Computed values

## Y2CrMoCSi2 [Cm]
PET-OMat-S (machine-learned potential) results
bulk modulus B: 136 GPa

## PbTi4SiN2 [No. 187]
HSE06 results
D(E) averaged from about 0.2 eV below to about 0.2 eV above E_F: 0.514 states/eV per atom

## HfPbSe3 [No. 38]
CAM-B3LYP results
calculated min. direct gap: 4.253 eV

## Bi2NiCs2 [No. 63]
PBEsol results
remark: doubtful: the gap is so narrow that the bands may be crossed or inverted
calculated min. direct gap: 0.146 eV